## C1 Mg1 O1 Ta1 in P4/nmm, #129
r2SCAN+rVV10 results
crystallographic density Dx: 9.25 g/cm^3
formation energy with respect to competing phases: 142 meV/atom
cohesive energy: 6.91 eV atom⁻¹
total DOS at the Fermi energy: 0.10 per eV per atom